Calculated properties

When vacancy-mediated gold diffusion in hexagonal C2 Si1 Ti3 (space group No. 194) (on Si's site, paired with a vacancy of Si) is calculated with r2SCAN, the Bader charge of Au in the lowest-energy configuration is -1.40 e, the local magnetic moment on Au in the most stable configuration is 0 μ_B, the ΔV_rel (ground state) is 6.6 Å³, the minimum Au-Ti distance in the ground state is 2.75 Å and the minimum Au-Si distance in the ground state is 2.87 Å.
We ran r2SCAN ΔSCF on r2SCAN+rVV10 geometries on a surface Hf atom (bonded to 6 O, and to O of the adsorbate; 1.8 Å below the adsorbate-free surface's top heavy atom) beside intact adsorbed SiMe3(OH) on hydroxylated monoclinic HfO₂(1̄11) surface (2.3 terminal OH/nm², 2.3 bridging OH/nm²) (coverage 0.76 per nm²) (remark: its lab check passed, but had no case like this; less sure for a transition metal in a compound) and found that its Hf 4f7/2 BE shift from the substrate signal is 0.19 eV, its ΔBE_initial(Hf 4f7/2) vs. substrate peak is 0.13 eV and its screening component of the substrate-referenced hafnium 4f7/2 binding-energy shift is 0.06 eV.